Calculated properties

crystal, system, theory, remark, barrier to hop into a neighbouring Ta vacancy [eV]
amorphous TaC with one Ta atom replaced by B, mean over sites, r²SCAN, not checked against measurements; a learned potential made the glass; sites were chosen for an easy hop of the host's atom, 0.98
amorphous Ru37Ta37N26 with one Ta atom replaced by Pd, mean over sites, RPBE on r²SCAN geometries, not checked against measurements; a learned potential made the glass; only 2 sites gave a value; sites were chosen for an easy hop of the host's atom, 1.09
amorphous TaC with one Ta atom replaced by Be, mean over sites, r²SCAN, not checked against measurements; a learned potential made the glass; some hops don't start from their lowest state; only 2 sites gave a value; sites were chosen for an easy hop of the host's atom, 0.26